| compound | case | theory | shortest S-Ir bond length between adsorbate and surface [angstrom] |
|---|---|---|---|
| H2S on Ir(111) precovered with 0.25 ML O in fcc sites, (2×2) cell | coverage 0.98 per nm², intact | rev-vdW-DF2 | 2.35 |